Calculated properties

[transition-state theory on r²SCAN+rVV10] amorphous MoO3 with 4.1 OH/nm² (model of the native oxide on Mo), MoF6 adsorbed, slab cell with a surface area of 1.46 nm² (remark: not checked against measurements; one patch of a glass that a learned potential made): log10 of the rate constant of molecular desorption in s⁻¹ (150 °C) = 12.7
[transition-state theory on rev-vdW-DF2//r²SCAN+rVV10] amorphous HfO2 with 6.7 OH/nm², tetrakis(dimethylamido)hafnium adsorbed on a full inhibitor layer of chlorotrimethylsilane (bound by SiMe3Cl + H* → SiC3H9* + HCl; 2.5 per nm²), slab cell with a surface area of 1.19 nm² (remark: not checked against measurements; one patch of a glass that a learned potential made; with estimated vibrations): log10 of the rate constant of molecular desorption in s⁻¹ (150 °C) = 11.7
[transition-state theory on rev-vdW-DF2//r²SCAN+rVV10] bare Mo(110) surface, HfCl4 adsorbed on a full inhibitor layer of acetylacetone (enol) (bound by Hacac → C5H7O2* + ½ H2; 3.3 per nm²), slab cell with a surface area of 1.54 nm² (remark: not checked against measurements; with estimated vibrations): log10 of the rate constant of molecular desorption in s⁻¹ (150 °C) = 12.9
[transition-state theory on r²SCAN+rVV10] H-passivated Si(100)-2×1 with each dimer atom bonded to one H, bis(cyclopentadienyl)dihydridomolybdenum adsorbed, slab cell with a surface area of 1.18 nm² (remark: not checked against measurements): log10 of the rate constant of molecular desorption in s⁻¹ (150 °C) = 12.3
[transition-state theory on ωB97M-V//r²SCAN+rVV10] non-crystalline SiO2 with 4.1 OH groups per square nanometre and Mo(=NtBu)2(NMe2) grafted onto O by dimethylamine elimination between Mo(=NtBu)2(NMe2)2 and a surface O-H group, H2 adsorbed, slab cell with a surface area of 1.45 nm² (remark: not checked against measurements; one patch of a glass that a learned potential made; the slab has a lower form): log10 of the rate constant of molecular desorption in s⁻¹ (150 °C) = 12.6, log10 of the rate constant of molecular desorption in s⁻¹ (250 °C) = 12.6, log10 of the rate constant of molecular desorption in s⁻¹ (350 °C) = 12.6, log10 of the rate constant of molecular desorption in s⁻¹ (450 °C) = 12.5
[transition-state theory on rev-vdW-DF2//r²SCAN+rVV10] amorphous Al2O3 with 7.2 OH/nm², isopropoxodimethylaluminium adsorbed on a full inhibitor layer of (dimethylamino)trimethylsilane (bound by SiMe3(NMe2) + H* → SiC3H9* + C2H7N; 2.7 per nm²), slab cell with a surface area of 1.11 nm² (remark: not checked against measurements; one patch of a glass that a learned potential made; the slab has a lower form; with estimated vibrations): log10 of the rate constant of molecular desorption in s⁻¹ (150 °C) = 11.6
[transition-state theory on optB88-vdW//r²SCAN+rVV10] bare W(110) surface, (cyclopentadienyl)tris(dimethylamido)hafnium adsorbed on a full inhibitor layer of butanal (bound by butanal → C4H7O* + ½ H2; 4.0 per nm²), slab cell with a surface area of 1.48 nm² (remark: not checked against measurements; with estimated vibrations): log10 of the rate constant of molecular desorption in s⁻¹ (150 °C) = 10.3, log10 of the rate constant of molecular desorption in s⁻¹ (250 °C) = 12.0
[transition-state theory on rev-vdW-DF2//r²SCAN+rVV10] non-crystalline Si3N4 with 4.3 surface NH2 and 4.3 surface NH per square nanometer, (benzene)(1,3-cyclohexadiene)ruthenium adsorbed on a full inhibitor layer of acetylacetone (enol) (bound by Hacac + NH2* → C5H7O2* + NH3; 3.4 per nm²), slab cell with a surface area of 1.16 nm² (remark: not checked against measurements; one patch of a glass that a learned potential made; the slab has a lower form; with estimated vibrations): log10 of the rate constant of molecular desorption in s⁻¹ (150 °C) = 12.8
[transition-state theory on optB88-vdW//r²SCAN+rVV10] pristine TiN(100), tricarbonyl(trimethylenemethane)ruthenium adsorbed on a full inhibitor layer of 1-hexyne (bound by BuCCH → C6H9* + ½ H2; 5.6 per nm²), slab cell with a surface area of 1.78 nm² (remark: not checked against measurements; its electronic state is in doubt; with estimated vibrations): log10 of the rate constant of molecular desorption in s⁻¹ (150 °C) = 12.7
[transition-state theory on optB88-vdW//r²SCAN+rVV10] bare Cu(111) surface, tricarbonyl(2,3-dimethylbutadiene)ruthenium adsorbed on a full inhibitor layer of acetylacetone (enol) (bound by Hacac → C5H7O2* + ½ H2; 2.7 per nm²), slab cell with a surface area of 1.48 nm² (remark: not checked against measurements; the inhibitors move aside, over an unknown barrier; with estimated vibrations): log10 of the rate constant of molecular desorption in s⁻¹ (150 °C) = 11.7, log10 of the rate constant of molecular desorption in s⁻¹ (250 °C) = 13.0
[transition-state theory on HSE06-D3(BJ)//r²SCAN+rVV10] 4H-SiC(0001), with one OH on each top Si atom, butanethiol adsorbed, 0.98 nm² cell (remark: not checked against measurements; on the hexagonally stacked one of this polytype's two terraces): log10 of the rate constant of molecular desorption in s⁻¹ (150 °C) = 12.0, log10 of the rate constant of molecular desorption in s⁻¹ (250 °C) = 13.0
[transition-state theory on optB88-vdW//r²SCAN+rVV10] bare Ru(0001) surface, isopropoxodimethylaluminium adsorbed on a full inhibitor layer of butanethiol (bound by BuSH → C4H9S* + ½ H2; 5.7 per nm²), slab cell with a surface area of 1.57 nm² (remark: not checked against measurements; with estimated vibrations): log10 of the rate constant of molecular desorption in s⁻¹ (150 °C) = 12.0
[transition-state theory on ωB97M-V//r²SCAN+rVV10] O-MoO2Cl*-bearing amorphous Ta2O5 surface with 4.7 OH per nm², made by O-H* + MoO2Cl2 → O-MoO2Cl* + HCl, H2 adsorbed, slab cell with a surface area of 1.27 nm² (remark: not checked against measurements; one patch of a glass that a learned potential made; the precursor's own reaction is doubtful; the reference surface relaxed to a lower form; the slab has a lower form): log10 of the rate constant of molecular desorption in s⁻¹ (250 °C) = 13.0, log10 of the rate constant of molecular desorption in s⁻¹ (350 °C) = 13.0, log10 of the rate constant of molecular desorption in s⁻¹ (450 °C) = 13.0
[transition-state theory on optB88-vdW//r²SCAN+rVV10] bare Co(0001), bis(ethylcyclopentadienyl)ruthenium adsorbed on a full inhibitor layer of butanal (bound by butanal → C4H7O* + ½ H2; 6.1 per nm²), less one molecule per cell,, 1.47 nm² cell (remark: not checked against measurements; the reference layer relaxed to a lower form; with estimated vibrations): log10 of the rate constant of molecular desorption in s⁻¹ (150 °C) = 11.1, log10 of the rate constant of molecular desorption in s⁻¹ (250 °C) = 12.5